Computed values

Within DFT (PBEsol), Y2OsPt3Si4 (P-4m2) is found to have an elastic constant C33 of 267.6 GPa, an elastic constant C44 of 76.37 GPa, a Poisson's ratio (Hill average) of 0.315, a longitudinal speed of sound in a polycrystal of 5.169 km/s, a transverse speed of sound in a polycrystal of 2.686 km/s and an elastic Debye temperature of 350.4 K. MgAg5Al4 (P4/mmm) was studied in r²SCAN-L, where its volume equals 17 Å³/atom. Within r2SCAN meta-GGA, Ta7Fe6 (R-3m) (remark: doubtful: it includes the strain energy of another functional's geometry) is found to have a formation energy of 0.0 eV/atom. Within r2SCAN meta-GGA, WMoRu2 (P4/mmm) is found to have a density of states within about 0.2 eV of the Fermi level of 0.971 states/eV per atom, a mean Fermi velocity of 5.447 10⁵ m/s, a shear modulus (Hill average) of 130.6 GPa, a Young's modulus (Hill average) of 343.8 GPa, an elastic constant C11 of 551.5 GPa and an elastic constant C12 of 136.5 GPa. Within DFT (PBEsol), TaPd2Cu (P4/mmm) is found to have a calculated band gap of 0.0 eV. Al2Ge2O7 (C2/m) (at 9 gigapascals) was studied in r2SCAN meta-GGA, where its shear modulus (Hill average) equals 86.53 GPa, its Young's modulus (Hill average) equals 229.3 GPa, its Poisson's ratio (Hill average) equals 0.325, its longitudinal speed of sound in a polycrystal equals 8.518 km/s and its transverse speed of sound in a polycrystal equals 4.338 km/s. Within RPA@PBEsol, ScPtAu2 (P4/mmm) (remark: doubtful: it includes the strain energy of another functional's geometry) is found to have a formation energy of -0.6 eV/atom. Ag2AlGaO4 (R-3m) was studied in DFT (PBEsol), where its bulk modulus equals 163 GPa.